Calculated properties

Formula	System	Theory	Lowest Wiberg bond index (WBI) among the Nb–carboxyl O bonds	Maximum Nb–O(carboxyl) Wiberg bond index (WBI)	min. WBO(Nb–N_amine)	Highest Wiberg index of the Nb–N(amine) bonds to the ligand	Wiberg bond index for Nb–O(oxido)	Wiberg bond order between Nb and coordinated water
[NbO(C10H13N2O8)(H2O)] dissolved in water	distorted pentagonal bipyramidal, singlet, ligand bound by 2 amine N and 3 carboxyl O, protonated at carboxyl O; ligand, in any protonation state: ethylenediaminetetraacetate	ωB97M-V/SMD//B3LYP-D4 with no outer waters	0.42	0.56	0.37	0.41	1.75	0.38